DFT results

Calculations on Ca on Hf's site next to N on O's site in monoclinic HfO2 (space group P21/c) (charge +1, spin 1, on the O site with 3 Hf at a mean 2.08 Å, about C1 symmetry, nucleus: Hf with 6 O at 2.04 to 2.20 Å and 1 N at 2.30 Å, 2.3 Å from the atom with the most spin) with HSE06 (remark: the isotropic part lacks core polarization) yield a principal ¹⁷⁷Hf hyperfine value (smallest in size) of 8.53 MHz, a principal ¹⁷⁷Hf hyperfine value (middle in size) of 8.68 MHz and a principal ¹⁷⁷Hf hyperfine value (largest in size) of 19.2 MHz.